- InN (0001) surface, 2×2, In adatoms, otherwise adsorbate-free, neutral Zn atom on In's site, 1.30 nm² cell: HSE06-D3(BJ)//r2SCAN+rVV10 (remark: r2SCAN+rVV10 missed its lab check; the polar slab has an unscreened field; the reference's carrier lies at the surface, so it depends on that one's depth) E_seg, L5 → adatom position (negative if favorable) -0.14 eV, segregation energy to a threefold site of the outermost atomic layer from the fifth (negative values favor segregation) -0.72 eV, E_seg (atomic layer 5 → 3, negative if favorable) -0.23 eV